DFT results

r2SCAN meta-GGA run on Mg2CuAu4 intermetallic (I4/mmm, No. 139) finished: states at the Fermi level per eV per atom of its element (Cu 3d) = 0.087, states at the Fermi level per eV per atom of its element (Au 5d) = 0.085
r2SCAN meta-GGA run on CaLaAu4Zn2 intermetallic (P4/mmm, No. 123) finished: plasma frequency = 5.36 eV, rms Fermi velocity = 6.88 ×10⁵ m/s, resistivity times mean free path = 13.2 ×10⁻¹⁶ Ω m², lowest plasma frequency = 5.33 eV, highest plasma frequency = 5.41 eV, resistivity times mean free path along best axis = 12.5 ×10⁻¹⁶ Ω m²